DFT (PBE) run on MgCd4S4Te in I-4m2, #119 finished: shear modulus (Hill average) = 16.47 GPa, Young's modulus (Hill average) = 44.48 GPa, elastic constant C11 = 79.14 GPa, elastic constant C12 = 29.55 GPa, elastic constant C13 = 42.85 GPa
DFT (PBE) run on ordered Ga0.5Al0.5N in Pmc21, #26, (010) face, film 10.9 angstroms in thickness finished: ionization energy = 5.80 eV
vdW-DF-cx run on HfO2 in P42/nmc, #137, (100) face, film 3.6 angstroms in thickness finished: electron affinity = 2.20 eV; vs observed: HfO2 (phase not stated): electron affinity = 2.7 eV
HSE06+D3(BJ) run on delta-GaSe in P63mc, Si substituting for Ga (site 1 of 4), 12.5% Si (remark: doubtful) finished: net spin moment of the cell = 0.251 μB, largest spin moment on one atom = 0.063 μB
optB88-vdW run on BaPtSb in P-6m2, #187, neutral interstitial Sb, pure-element reservoirs, 24-atom supercell (remark: doubtful: it includes the strain energy of another functional's geometry) finished: formation energy = 2.04 eV
MACE-MPA-0 (machine-learned potential) run on Na4Zn4SiCSe2 in I4mm, #107 finished: highest zone-centre vibration of the computed cell = 464.6 cm⁻¹, energy of mixing from Na2Zn2CSe and Na2Zn2SiSe in the P4mm structure = 4.352 meV/atom
DFT (PBE) run on NbSiC2 in R3m, #160, N atom occupying a C lattice site (next to 3 Nb and 1 Si), sublattice concentration 1/14 finished: substitution energy = -1.72 eV
r2SCAN meta-GGA run on Pd4S in P-421c, #114, (001) face, film 8.3 angstroms in thickness finished: density of states within about 0.2 eV of the Fermi level = 0.610 states/eV per atom
DFT-LDA run on Ga6Te3Se2S, nanosheet (remark: doubtful) finished: ionization energy = 5.63 eV
PET-MAD-S 1.6+D3(BJ) (machine-learned potential) run on HfSi2N4 in P21/m, #11 finished: formation energy = -1.39 eV/atom
MACE-MPA-0 (machine-learned potential) run on TiSi in Cmmm, #65, In atom occupying a Si lattice site, 1-in-16 doping, with +0.8% equibiaxial strain parallel to (010) finished: substitution energy = 1.32 eV
WC run on C54-TiSi2, (100) face, film 4.8 angstroms in thickness finished: work function = 3.69 eV; vs observed: TiSi2 (Fddd): work function = 3.95 eV
DFT-LDA run on chalcopyrite ZnGeP2 in I-42d, #122, (110) face, film 9.7 angstroms in thickness finished: ionization energy = 5.45 eV
PBE+D3(BJ) run on VSnSe4 in P2/m, #10, nanosheet, 2-layer slab finished: density of states within about 0.2 eV of the Fermi level = 0.480 states/eV per atom, spin polarisation near the Fermi level = 54.15 %, largest spin moment on one atom = 0.969 μB
DFT (PBEsol) run on thortveitite-type Cd2V2O7, (110) face, film 5.4 angstroms in thickness finished: surface energy = 0.48 J/m2
WC run on Ti2Nb2CoRu3 in Fmmm, #69 (remark: doubtful: it includes the strain energy of another functional's geometry) finished: formation energy = -0.40 eV/atom